Formula  Space group  Functional  Volume [Å³/atom]
trigonal Cu2Co3O5  P-3m1  r2SCAN+U  10.2
Ti2GaSi  P21/c  r2SCAN meta-GGA  15.4